r²SCAN predicts that La₅Ru₃Zn₂ (I2₁3) has an ε′(633 nm) of 3.1 and an Im(ε) at 633 nm of 26.
r²SCAN gives Al₃Ge (Pm3̄m) an ε′(633 nm) of -65 and an Im(ε) at 633 nm of 23.
r2SCAN+rVV10 predicts that Y₈ZnP₃Te₄ (R3̄m) has an ε′(633 nm) of 4.6 and an Im(ε) at 633 nm of 4.7.
r²SCAN gives PrRh₄B₄ (P4₂/nmc) an ε′(633 nm) of 0.62 and an Im(ε) at 633 nm of 19.